- ordered Hf0.5Zr0.5 [P-6m2]: revPBE density of states N(E) averaged over approximately E_F ± 0.2 eV 0.904 states/eV per atom, mean magnitude of the group velocity on the Fermi surface 3.160 10⁵ m/s
- RuNbN2 [P3m1], at 6 GPa: PBE density of states N(E) averaged over approximately E_F ± 0.2 eV 0.385 states/eV per atom, mean magnitude of the group velocity on the Fermi surface 5.348 10⁵ m/s
- rock-salt ScP: PBEsol density of states N(E) averaged over approximately E_F ± 0.2 eV 0.131 states/eV per atom, G_Hill 67.13 GPa, Young's modulus (Voigt–Reuss–Hill average) 166.1 GPa, single-crystal elastic constant C11 242.5 GPa, single-crystal elastic constant C12 36.47 GPa, single-crystal elastic constant C44 50.07 GPa
- WRu [P4/mmm]: PBEsol density of states N(E) averaged over approximately E_F ± 0.2 eV 0.980 states/eV per atom, mean magnitude of the group velocity on the Fermi surface 6.036 10⁵ m/s, G_Hill 145.7 GPa, Young's modulus (Voigt–Reuss–Hill average) 381.0 GPa, single-crystal elastic constant C11 592.6 GPa, single-crystal elastic constant C12 140.2 GPa
- V3B4 [Immm]: r²SCAN density of states N(E) averaged over approximately E_F ± 0.2 eV 0.384 states/eV per atom
- Ni2Cu3 [C2/m], (001) biaxial strain, ε = -2%: PBEsol (remark: doubtful) density of states N(E) averaged over approximately E_F ± 0.2 eV 0.744 states/eV per atom
- Ga3InN4 [I4/mmm]: PBEsol (remark: doubtful) density of states N(E) averaged over approximately E_F ± 0.2 eV 0.031 states/eV per atom
- PdPtNi2 [P4mm], on the lattice of CoPtNi2: vdW-DF density of states N(E) averaged over approximately E_F ± 0.2 eV 1.344 states/eV per atom, mean magnitude of the group velocity on the Fermi surface 2.763 10⁵ m/s, near-E_F spin polarization -49.62 %, highest spin magnetic moment among all atomic sites 0.690 Bohr magnetons
- ordered NiGe0.5Si0.5 [Pmc2_1]: PBEsol density of states N(E) averaged over approximately E_F ± 0.2 eV 0.274 states/eV per atom
- TiIr2PtSi4 [Pm], uniaxial [010] strain of -1%: SCAN density of states N(E) averaged over approximately E_F ± 0.2 eV 0.451 states/eV per atom
- NbHfO4 [Cmmm]: LDA density of states N(E) averaged over approximately E_F ± 0.2 eV 0.503 states/eV per atom
- RuB4 [Pnnm], uniaxial [100] strain of +2.4%: TPSS density of states N(E) averaged over approximately E_F ± 0.2 eV 0.276 states/eV per atom